compound & space group & case & functional & remark & result \\
\hline
V5Se4 & I4/m & (101) surface, 12.3 Å film & DFT-PBEsol & - & DOS within ~0.2 eV of E$_{F}$ 0.798 states/eV per atom \\
Ba1 Ga1 Zn1 & Pnma & (010) surface, 7.3 Å slab & DFT (LDA) & - & DOS within ~0.2 eV of E$_{F}$ 0.813 states/eV per atom \\
Ni2 Te1 Y2 & P-6m2 & (11-20) surface, 8.0 Å slab & r2SCAN+rVV10 & - & DOS within ~0.2 eV of E$_{F}$ 0.718 states/eV per atom \\
Mo1 N1 Nb1 & P4/nmm & - & optB88-vdW & - & DOS within ~0.2 eV of E$_{F}$ 0.313 states/eV per atom \\
Co1 Ge1 Ni1 & Pmc2$_{1}$ & (110) surface, 10.0 Å slab & DFT-r2SCAN & - & DOS within ~0.2 eV of E$_{F}$ 0.548 states/eV per atom; near-E$_{F}$ spin polarization -28.97 %; maximum local spin moment 1.840 μB \\
Au4Ag5In & C2/m & (100) surface, 21.7 Å film & DFT-HSE06 & doubtful & DOS within ~0.2 eV of E$_{F}$ 0.210 states/eV per atom \\
Al1 Pd5 Zn4 & P4/mmm & - & optB88-vdW & - & DOS within ~0.2 eV of E$_{F}$ 0.381 states/eV per atom \\
SrAg2SbAs & P4/nmm & (100) surface, 9.2 Å film & HISS & - & DOS within ~0.2 eV of E$_{F}$ 0.457 states/eV per atom \\
Ga3 N1 P1 Sb1 & Imm2 & (100) surface, 5.5 Å slab & DFT (LDA) & - & DOS within ~0.2 eV of E$_{F}$ 0.207 states/eV per atom \\
Ge1 Ni2 Si1 Ta2 & Pmc2$_{1}$ & (010) surface, 21.2 Å slab & MS-B86bl & - & DOS within ~0.2 eV of E$_{F}$ 0.688 states/eV per atom \\
Al1 Co2 Ni1 & I-4m2 & - & DFT-r2SCAN & - & DOS within ~0.2 eV of E$_{F}$ 0.661 states/eV per atom; average v$_{F}$ 2.971 10⁵ m/s; near-E$_{F}$ spin polarization -56.22 %; maximum local spin moment 1.839 μB \\
Al1 Pd1 Y1 & Pnma & (001) surface, 7.7 Å slab & r2SCAN+D3(BJ)-ATM & - & DOS within ~0.2 eV of E$_{F}$ 0.739 states/eV per atom \\
Cl1 Cs1 O2 Rb1 & Cm & (010) surface, 4.9 Å slab & r2SCAN+D3(BJ) & - & DOS within ~0.2 eV of E$_{F}$ 2.049 states/eV per atom \\
In2 Pd2 Rh1 Sn1 Y3 & Amm2 & (010) surface, 13.2 Å slab & HSE12s & - & DOS within ~0.2 eV of E$_{F}$ 0.537 states/eV per atom \\
Pd5 Pt1 & C2/m & (100) surface, 4.5 Å slab & DFT (LDA) & - & DOS within ~0.2 eV of E$_{F}$ 2.369 states/eV per atom \\
Ga1 I1 Y1 & P-3m1 & - & HSE06+D3(BJ) & - & DOS within ~0.2 eV of E$_{F}$ 0.150 states/eV per atom \\